{"compound": "Y5Se7", "space_group": "C2/m", "method": "PBEsol", "magnetic moment [μB per atom]": 0.00}
{"compound": "Sc4MgIn3", "space_group": "Pmma", "system": "(221) surface", "method": "r2SCAN+rVV10", "surface energy [J/m²]": 1.29}
{"compound": "scheelite-type zirconium orthogermanate", "method": "HSE06", "theoretical least direct gap [eV]": 5.90}
{"compound": "MgNaAs", "space_group": "P4/nmm", "method": "r2SCAN", "density [g/cm³]": 2.96, "energy above competing phases [meV/atom]": -96, "cohesive energy [eV/atom]": 2.68}
{"compound": "TiAl4O8", "space_group": "C2/m", "system": "temperature: 300", "method": "HSE06", "lattice thermal conductivity in its best direction at 300 K by the Boltzmann equation in HSE06 [W/(m K)]": 30.69, "mean lattice thermal conductivity with one isotope of each element at 300 K by the Boltzmann equation in HSE06 [W/(m K)]": 19.13, "share of the heat-carrying phonons' scattering that is by four-phonon collisions at 300 K by the Boltzmann equation in HSE06 [%]": 5.4, "free path beyond which half of the heat is carried at 300 K by the Boltzmann equation in HSE06 [nm]": 34.3, "lattice thermal conductivity along a at 300 K by the Boltzmann equation in HSE06 [W/(m K)]": 11.16, "lattice thermal conductivity along b at 300 K by the Boltzmann equation in HSE06 [W/(m K)]": 30.69}
{"compound": "WMn3O6", "space_group": "R-3", "method": "r2SCAN", "theoretical least direct gap [eV]": 1.43}
{"compound": "BaSrCeZrO6", "space_group": "P-1", "method": "r2SCAN", "density [g/cm³]": 5.92, "energy above competing phases [meV/atom]": 37, "cohesive energy [eV/atom]": 6.54}
{"compound": "Pb4As3", "space_group": "R-3m", "method": "r2SCAN+rVV10", "formation energy [eV per atom]": -0.09}